Compound	System	Method	Remark	Isotropic ¹⁷O hyperfine constant a_iso [MHz]	Smallest-magnitude principal component of the oxygen-17 hyperfine interaction [MHz]	Intermediate-magnitude principal component of the oxygen-17 hyperfine interaction [MHz]	Largest-magnitude ¹⁷O A-tensor principal component [MHz]
amorphous In-Ga oxide (In:Ga = 1:1)	O atom (neighbours Ga at 1.84 Å (which has 4 O), In at 2.05 Å (3 O), In at 2.19 Å (5 O); 1.9 Å from the defect) at an O vacancy with one H 3.4 Å away (charge 0; as H on metal; the missing O was bonded to 3 In and 1 Ga; the metals nearest to the vacant site are In at 1.6 Å, Ga at 2.2 Å, In at 2.3 Å, In at 3.3 Å and Ga at 3.6 Å)	HSE06 on r²SCAN geometries	not checked against measurements; a learned potential made the glass; this form is never the stable one in HSE06	-35.5	-20.8	-21.2	-64.4
amorphous InGaZnO4 of low density (5.24 g/cm³)	O atom (neighbours Ga at 1.84 Å (which has 3 O), Ga at 1.85 Å (4 O), Zn at 2.13 Å (4 O); 3.4 Å from the defect) at an O vacancy holding one H (charge 0; as H on metal; the missing O was bonded to 2 Ga and 1 Zn; nearest metals Zn at 1.6 Å, Ga at 1.9 Å, Ga at 2.7 Å, Zn at 2.8 Å and Zn at 3.6 Å)	HSE06 on r²SCAN geometries	not checked against measurements; a learned potential made the glass; this form is never the stable one in HSE06	-38.6	-27.4	-27.9	-60.6